DFT results

[Mn(C$_2$O$_4$)$_2$(H$_2$O)$_2$]²⁻(aq), distorted octahedral, sextet, ligand bound by 4 carboxyl O; ligand, in any protonation state: oxalate; ωB97M-V/SMD//B3LYP-D4 with no outer waters; Mn–O(carboxy) WBI 0.17; Mn–O(H2O) WBI 0.13